Compound; System; Functional; Remark; Result
Mo(110) surface with a 1/2 ML (2×1) oxygen overlayer in threefold sites; Cl atom (bonded to 3 Mo of the surface) of reacted TaCl5 (split into Cl4Ta (on Mo and O) and Cl (on Mo)), at a coverage of 0.89/nm²; r²SCAN ΔSCF on r²SCAN+rVV10 geometries; "not checked against measurements; other products may be lower"; "ΔEB(Cl 2p3/2) vs. the mean for inequivalent Ta-bound Cl in TaCl5(g) after adding the work function Φ of the adsorbate-free surface -1.99 eV; initial-state part of the Cl 2p3/2 shift (relative to Cl bonded to Ta in gaseous TaCl5, the mean over its unlike such atoms, after adding the adsorbate-free surface's work function) 0.57 eV; final-state (screening) part of the Cl 2p3/2 shift (relative to Cl bonded to Ta in gaseous TaCl5, the mean over its unlike such atoms, after adding the adsorbate-free surface's work function) -2.56 eV"
amorphous Al2O3 with 7.2 OH groups/nm²; "Cl atom (bonded to Si; Cl-Si 2.08 Å) of intact adsorbed SiMeCl3, at a coverage of 0.90/nm²"; HSE06 ΔSCF on r²SCAN+rVV10 geometries; "not checked against measurements; one small patch, and a learned potential made the glass; the surface is metastable, as it has a lower form; at best metastable, as a reacted form is lower; a bond of the surface opens"; core-level Cl 2p3/2 binding-energy shift (relative to Cl bonded to Si in gaseous SiMeCl3) -1.75 eV
bare Ru(0001) surface; "Cl atom (in Cl3Ti; bonded to Ti, and to 2 Ru of the surface) of the adsorbed product of the step TiCl4 → TiCl3* + Cl*, at a coverage of 0.99/nm²"; RPBE ΔSCF on r²SCAN+rVV10 geometries; "not checked against measurements; the product may have lower forms"; ΔBE(Cl 2p3/2) vs. Cl bonded to Ti in TiCl4(g) (adsorbate-free surface work function Φ added) -1.90 eV
non-crystalline SiO2 carrying 4.1 Si-CH3 terminations per nm² of surface; "Cl atom (bonded to Zr; Cl-Zr 2.34 Å; one of 2 alike) of intact adsorbed ZrCl4, at a coverage of 0.69/nm²"; HSE06 ΔSCF on r²SCAN+rVV10 geometries; "not checked against measurements; one small patch, and a learned potential made the glass; at best metastable, as a reacted form is lower"; ΔBE(Cl 2p3/2) vs. Cl bonded to Zr in ZrCl4(g) -2.36 eV
hydroxylated m-HfO2(-111) slab with 2.3 singly coordinated and 2.3 bridge-bonded OH groups per nm² of surface; "Cl atom (bonded to B, and to Hf of the surface; one of 2 alike) of intact adsorbed BCl3, at a coverage of 0.76/nm²"; r²SCAN ΔSCF on r²SCAN+rVV10 geometries; "not checked against measurements; a bond of the surface opens"; "ΔBE(Cl 2p3/2) vs. Cl bonded to B in BCl3(g) -2.74 eV; Cl 2p3/2 initial-state shift vs. B-bound Cl in BCl3(g) -1.16 eV; final-state contribution to the Cl 2p3/2 core-level shift relative to Cl bonded to B in gas-phase BCl3 -1.58 eV"
bare Ir(111); "Cl atom (bonded to 3 Ir of the surface; one of 2 alike) of the adsorbed product of the step TiCl3* → TiCl2* + Cl* (earlier: TiCl4 dissociates at its bond to Cl), coverage 0.98 per nm²"; r²SCAN ΔSCF on r²SCAN+rVV10 geometries; "not checked against measurements; the product may have lower forms"; "ΔBE(Cl 2p3/2) vs. Cl bonded to Ti in TiCl4(g) (adsorbate-free surface work function Φ added) -1.76 eV; initial-state contribution to the Cl 2p3/2 core-level shift relative to Cl bonded to Ti in gas-phase TiCl4, with the work function of the adsorbate-free surface added 1.37 eV; Cl 2p3/2 final-state shift (screening part only) vs. Ti-bonded Cl in TiCl4(g), after adding the adsorbate-free surface work function -3.13 eV"
amorphous InGaZnO4 with 6.9 OH groups/nm²; Cl atom (bonded to Ga of the surface) of reacted Si2Cl6 (split into Cl5Si2 (on O) and Cl (on Ga)), at a coverage of 0.86/nm²; PBEsol ΔSCF on r²SCAN+rVV10 geometries; "not checked against measurements; one small patch, and a learned potential made the glass; the surface is metastable, as it has a lower form; other products may be lower"; ΔBE(Cl 2p3/2) vs. Cl bonded to Si in Si2Cl6(g) -2.94 eV
RuAl(110) (clean surface); Cl atom (bonded to Al and 2 Ru of the surface) of reacted MoCl5 (split into Cl4Mo (on Al and Ru) and Cl (on Al and Ru)), at a coverage of 1.00/nm²; PBEsol ΔSCF on r²SCAN+rVV10 geometries; "not checked against measurements; other products may be lower"; ΔBE(Cl 2p3/2) vs. Cl bonded to H in HCl(g) (adsorbate-free surface work function Φ added) -3.54 eV
hydrogen-terminated silicon (111) with one hydrogen atom on each outermost silicon atom; "Cl atom (bonded to Si of the surface; one of 2 alike) of reacted Cl2 (split into 2 × Cl (on Si)), at a coverage of 0.87/nm²"; r²SCAN ΔSCF on r²SCAN+rVV10 geometries; "not checked against measurements; other products may be lower"; "Cl 2p3/2 BE shift (reference: Cl attached to Cl in Cl2 vapor) -4.32 eV; chlorine 2p3/2 binding energy shift excluding final-state relaxation (measured from Cl bonded to one neighbouring Cl in Cl2 vapour) -1.75 eV; ΔBE_final-state(Cl 2p3/2) relative to Cl bonded to Cl in Cl2(g) -2.57 eV"
NiAl(110) (clean surface); "Cl atom (in Cl5Si2; bonded to Si; one of 5 alike) of reacted Si2Cl6 (split into Cl5Si2 (on Ni) and Cl (on Al and Ni)), at a coverage of 1.08/nm²"; PBEsol ΔSCF on r²SCAN+rVV10 geometries; "not checked against measurements; other products may be lower"; ΔBE(Cl 2p3/2) vs. Cl bonded to Si in Si2Cl6(g) (adsorbate-free surface work function Φ added) -1.89 eV
clean NiSi(010) (Pnma setting, b the shortest axis); "Cl atom (in Cl4Si2; bonded to Si, and to Si of the surface) of reacted Si2Cl6 (split into Cl4Si2 (on Ni and Si) and 2 × Cl (on Si)), at a coverage of 0.89/nm²"; PBEsol ΔSCF on r²SCAN+rVV10 geometries; "not checked against measurements; the thin slab distorts; the surface is metastable, as it has a lower form; other products may be lower"; ΔBE(Cl 2p3/2) vs. Cl bonded to Si in Si2Cl6(g) (adsorbate-free surface work function Φ added) -2.19 eV
bare Cu(111); Cl atom (bonded to 3 Cu of the surface) of reacted SiCl2 (split into ClSi (on Cu) and Cl (on Cu)), coverage 1.14 per nm²; PBEsol ΔSCF on r²SCAN+rVV10 geometries; "not checked against measurements; other products may be lower"; ΔBE(Cl 2p3/2) vs. Cl bonded to Si in SiCl2(g) (adsorbate-free surface work function Φ added) -2.81 eV
AlN (0001) face with adsorbed fluorine (F/top-layer Al atomic ratio = 0.75); "Cl atom (bonded to Hf; one of 2 alike) of intact adsorbed HfCl4, at a coverage of 1.00/nm²"; r²SCAN ΔSCF on r²SCAN+rVV10 geometries; "not checked against measurements; the slab has an unscreened polarization field; a bond of the surface opens"; "ΔBE(Cl 2p3/2) vs. Cl bonded to Hf in HfCl4(g) -1.32 eV; Cl 2p3/2 initial-state shift vs. Hf-bound Cl in HfCl4(g) -0.35 eV; final-state contribution to the Cl 2p3/2 core-level shift relative to Cl bonded to Hf in gas-phase HfCl4 -0.97 eV"